Computed values

When NH3 adsorbed on Mo(111) (simulation cell of 1.2 nm² in the surface plane) is calculated with r²SCAN+rVV10//rev-vdW-DF2, the mean energy of adsorption per adsorbed species at 0.8 nm⁻² (more negative = stronger binding, zero = unbound) is -1.20 eV, the mean energy of adsorption per adsorbed species at 3.3 nm⁻² (more negative = stronger binding, zero = unbound) is -1.08 eV, the mean energy of adsorption per adsorbed species at 5.8 nm⁻² (more negative = stronger binding, zero = unbound) is -0.92 eV, the mean energy of adsorption per adsorbed species at 7.5 nm⁻² (more negative = stronger binding, zero = unbound) is -0.80 eV and the mean energy of adsorption per adsorbed species at 9.2 nm⁻² (more negative = stronger binding, zero = unbound) is -0.68 eV.

When CO adsorbed on Rh(211) (simulation cell of 1.07 nm² in the surface plane) is calculated with rev-vdW-DF2 (remark: at best metastable in rev-vdW-DF2; a forced packing, past saturation; may be far too high, as forms that rebuild the surface were set aside), the mean energy of adsorption per adsorbed species at 17.8 nm⁻² (more negative = stronger binding, zero = unbound) is -1.03 eV.